First-principles data

Q: What does r²SCAN give for ordered InP0.6As0.2Sb0.2 (Cm) (+0.75% biaxial strain in the (001) plane)?
A: The energy relative to the unstrained cell is 0.965 meV/atom and the mean in-plane stress, positive in tension is 0.731 GPa.

Task: estimate the GGA-PBEsol result for Cl6In2LaRb (R3) (-0.8% biaxial strain in the (10-10) plane).
Answer: energy relative to the unstrained cell 0.109 meV/atom and mean in-plane stress, positive in tension -0.064 GPa

Q: What does GGA-PBEsol give for GaAl3N4 (P3m1) (+1.5% uniaxial strain along [0001])?
A: The energy relative to the unstrained cell is 2.365 meV/atom and the uniaxial stress, positive in tension is 5.013 GPa.

Q: What does GGA-PBEsol give for ordered ZnSe0.5Te0.5 (P-4m2) (+1.5% uniaxial strain along [001])?
A: The energy relative to the unstrained cell is 0.622 meV/atom and the uniaxial stress, positive in tension is 0.695 GPa.

Q: What does MACE-MPA-0 (machine-learned potential) give for LiLa2NbO6 (P21/c) (-0.5% biaxial strain in the (001) plane)?
A: The energy relative to the unstrained cell is 0.310 meV/atom and the mean in-plane stress, positive in tension is -0.756 GPa.

Q: What does PET-OMat-S (machine-learned potential) give for ordered Sn0.25Ge0.625Si0.125 (P3m1) (+3% uniaxial strain along [0001])?
A: The energy relative to the unstrained cell is 7.565 meV/atom and the uniaxial stress, positive in tension is 3.003 GPa.

Task: estimate the PET-MAD-S 1.6 (machine-learned potential) result for A15 V3Au (Pm-3n) (-1.6% biaxial strain in the (110) plane).
Answer: energy relative to the unstrained cell 5.374 meV/atom and mean in-plane stress, positive in tension -3.875 GPa

Task: estimate the PET-OMat-S (machine-learned potential) result for Ni5Al3 (Cmmm) (+2% biaxial strain in the (100) plane).
Answer: energy relative to the unstrained cell 4.003 meV/atom and mean in-plane stress, positive in tension 2.531 GPa